First-principles data

| formula | symmetry | system | functional | result |
|---|---|---|---|---|
| (110)-oriented Sc8RuCu2 surface | C2/m | thickness t = 4.5 Å | DFT (r2SCAN) | DOS near EF (about ±0.2 eV) 1.207 states/eV per atom |
| La3Bi7 | Cmmm | - | DFT (LDA) | DOS near EF (about ±0.2 eV) 0.542 states/eV per atom |
| AuAg3 | C2/m | - | hybrid DFT (HSE06) | DOS near EF (about ±0.2 eV) 0.205 states/eV per atom; average electron speed at the Fermi level 14.51 10⁵ m/s |
| Ca6Pd2Ge | P-62m | - | DFT (PBEsol) | DOS near EF (about ±0.2 eV) 0.666 states/eV per atom; Hill shear modulus 15.91 GPa; VRH-averaged elastic modulus E 42.20 GPa; single-crystal elastic constant C11 56.06 GPa; single-crystal elastic constant C12 35.43 GPa; single-crystal elastic constant C13 30.42 GPa |
| RhCoAl2 | Fm-3m | - | hybrid DFT (HSE06) | DOS near EF (about ±0.2 eV) 0.199 states/eV per atom; average electron speed at the Fermi level 5.622 10⁵ m/s |
| (010)-oriented Y6Zn5Al surface | Cmmm | thickness t = 15.0 Å | DFT (PBEsol) | DOS near EF (about ±0.2 eV) 0.888 states/eV per atom |
| (110)-oriented Hf5Fe4Ga surface | P4/mmm | thickness t = 8.8 Å | hybrid DFT (HSE06) | DOS near EF (about ±0.2 eV) 0.375 states/eV per atom; spin polarization near the Fermi level -3.68 %; maximum local spin moment 2.584 μB |
| (11-20)-oriented TiNbCAs surface | P-6m2 | thickness t = 4.9 Å | DFT (PBEsol) | DOS near EF (about ±0.2 eV) 0.424 states/eV per atom |